DFT results

DD-PBE0 on HSE06 geometries predicts that Mn on Ti's site in tetragonal SrTiO3 (I4/mcm) (charge -2, spin 5/2, about Ci symmetry, nucleus: Ti with 6 O at 1.81 to 2.03 Å, 3.88 Å from the atom with the most spin, mean of 4 alike) (remark: hardly checked against measurements for such a metal; some of the distortion may be the host's own) has a ⁴⁷Ti Fermi contact term a_iso of -0.16 MHz and a dipolar hyperfine constant T for ⁴⁷Ti (A∥ = a_iso + 2T) of -0.17 MHz.